Simulation summary

We ran r2SCAN+D3(BJ)-ATM on greenockite (CdS) (+1% [0001] uniaxial strain) and found that its energy relative to the unstrained cell is 0.499 meV/atom and its uniaxial stress, positive in tension is 0.643 GPa.
When trigonal MnSF [P3m1] is calculated with LDA (VWN) (remark: not the ground state), the density of states within about 0.2 eV of the Fermi level is 0.571 states/eV per atom, the mean Fermi velocity is 2.031 10⁵ m/s, the spin polarisation near the Fermi level is 54.46 % and the largest spin moment on one atom is 3.644 μB.